DFT results

rev-vdW-DF2 gives Al(N(CH3)2)I adsorbed on Al-terminated D023-ZrAl3(110) a shortest interfacial Al–Zr bond, adsorbate Al to surface Zr of 2.72 Å, a nearest-neighbor distance from adsorbate Al to surface Al of 2.79 Å, a shortest interfacial N–Al bond, adsorbate N to surface Al of 2.04 Å, an internal Al-N bond length of the adsorbate of 1.96 Å, an internal C-N bond length of the adsorbate of 1.48 Å and an internal Al-I bond length of the adsorbate of 2.58 Å.